First-principles data

CoRuAg14 (Cmmm) by PBEsol → ρ_calc 10.76 g/cm³, mean nearest-neighbour distance 2.790 Å, lattice constant a 5.755 Å, lattice parameter b 15.54 Å, unit-cell parameter c 5.760 Å, average of the 12 shortest interatomic distances from the Ru site 2.817 Å